{"compound": "InGaS2", "system": "sheet, two layers, turned 180°, S over a hollow", "method": "HSE06@PBE", "theoretical minimum direct band gap [eV]": 2.240}
{"compound": "SnSSe", "system": "2D sheet, bilayer, 180° twist, Se on top of Se", "method": "PBE0@PBE", "theoretical minimum direct band gap [eV]": 2.628}